DFT results

Crystal & Space group & Method & Remark & Result \\
\hline
AlInAs$_2$(001) [zincblende (100)] on top of LaSF(001) & - & r2SCAN+rVV10 & - & work of separation 0.929 J/m²; shortest distance across 2.80 Å; interface dipole -0.0395 eV \\
RbSmO$_2$(10$\bar{1}$4) on top of GaAs(111)B & - & r2SCAN+rVV10 & - & work of separation 1.07 J/m²; shortest distance across 1.82 Å; interface dipole -2.31 eV \\
GaAs/AlAs$_{0.8125}$P$_{0.1875}$ interface (substrate: GaAs(110)) & - & HSE06+SOC & - & electron barrier from the first layer into the second 0.0241 eV; hole barrier from the first layer into the second 0.658 eV; computed first layer's gap 1.30 eV; computed second layer's gap 1.99 eV \\
ordered YTe$_{0.25}$Se$_{0.75}$ & P6$_3$/mmc & r²SCAN & - & shear modulus 36 GPa; Young's modulus 93 GPa \\
Pm-3m YZn(100) on Fm-3m BaTe(100) & - & r2SCAN+rVV10 with HSE06 band edges & this method failed a lab check: a barrier's change between two metals on one substrate & electron barrier 0.0453 eV; hole barrier 2.00 eV \\
R-3m KLaS2(10-14) on P63/mmc WSe2(0001), fit 2 & - & r2SCAN+rVV10 with HSE06 band edges & - & valence offset (film less substrate) -0.415 eV; conduction offset (film less substrate) 1.61 eV \\
P63/mmc Ho(10-10) on I4/mcm BaTe2(101) & - & r2SCAN+rVV10 & this method failed a lab check: work of separation & work of separation 2.60 J/m² \\
β-Ga$_2$O$_3$/β-In$_{0.25}$Ga$_{1.75}$O$_3$ interface (substrate: β-AlIn$_{0.25}$Ga$_{0.75}$O$_3$($\bar{2}$01)) & - & a dielectric-dependent hybrid+SOC & - & electron barrier from the first layer into the second -0.0460 eV; computed first layer's gap 5.10 eV; computed second layer's gap 4.90 eV \\
VRh$_3$(100) on a Sr$_2$Ta$_2$O$_7$(010) substrate & - & r2SCAN+rVV10 with HSE06 band edges & this method failed a lab check: a barrier's change between two metals on one substrate & electron barrier -0.0167 eV; hole barrier 4.37 eV \\
Ag(110) on an AlWO$_4$(20$\bar{1}$) substrate & - & r2SCAN+rVV10 with HSE06 band edges & this method failed a lab check: a barrier's change between two metals on one substrate & electron barrier 0.332 eV; hole barrier 2.00 eV \\
F-43m TbNiSb(110) on Fd-3m Si(110) & - & r2SCAN+rVV10 & - & work of separation 2.24 J/m²; shortest distance across 2.28 Å; interface dipole -1.42 eV \\
Cu$_3$VS$_4$(110) on top of TaON(100) & - & r2SCAN+rVV10 with HSE06 band edges & - & valence offset (film less substrate) 1.98 eV; conduction offset (film less substrate) 0.909 eV \\
Cu$_2$SiS$_3$(010) on top of Y$_2$Ti$_2$O$_7$(110) & - & r2SCAN+rVV10 with HSE06 band edges & - & valence offset (film less substrate) 2.74 eV; conduction offset (film less substrate) 0.749 eV \\
TiN(100) on a ZnSb$_2$O$_6$(100) substrate & - & r2SCAN+rVV10 with HSE06 band edges & this method failed a lab check: a barrier's change between two metals on one substrate & electron barrier -0.369 eV; hole barrier 3.18 eV \\
Pd(111) in contact with La$_2$O$_3$(0001) (A-type sesquioxide type) & - & r2SCAN+rVV10 & - & spacing 2.23 Å \\
P63/m Ca5P3O12F(0001) on Pn-3m SiC2N4(111) & - & r2SCAN+rVV10 & - & work of separation 0.867 J/m²; shortest distance across 1.64 Å; interface dipole -0.835 eV \\
Sc3 Te4 & R3m & r2SCAN+rVV10 & - & volume 28.7 Å³/atom \\
Pnma LaRhO3(110) on P63/mmc WSe2(0001) & - & r2SCAN+rVV10 & - & work of separation 0.644 J/m²; shortest distance across 2.47 Å; interface dipole -0.232 eV \\
P4/mmm MnPt(110) on Fm-3m Na2Se(111) & - & r2SCAN+rVV10 & - & shortest distance across 2.76 Å; interface dipole 2.22 eV \\
Ta$_6$Co$_{16}$Si$_7$ G phase & - & r²SCAN & - & bulk modulus 244 GPa \\
SiO$_2$/HfO$_2$ (amorphous, oxide dipole layer with Ta/Mo = 75/25) & - & r²SCAN & a learned potential made the glass & threshold shift -0.332 V; added thickness 3.63 Å; energy per cation from its crystalline oxide 0.111 eV \\
CdCl$_2$/HfS$_2$ vdW heterojunction & - & r2SCAN+rVV10 & - & binding energy 10.9 meV/Å²; spacing 3.33 Å; interface dipole -0.0617 eV \\
LaYO$_3$ on 4H-SiC & - & r2SCAN with hybrid band edges & a learned potential made the glass; this method failed a lab check: barrier for electrons & electron barrier -0.0420 eV \\
ZrN(100) on top of Cu(110), coincidence cell 4 & - & r2SCAN+rVV10 & - & work of separation 2.09 J/m²; shortest distance across 2.10 Å; contact potential -2.40 eV \\